Simulation summary

According to DFT (PBE), As substituting for P in BaAl2P2 [P63/mmc] (1 in 12) has a density of states within about 0.4 eV of the Fermi energy of 0.099 states/eV per atom.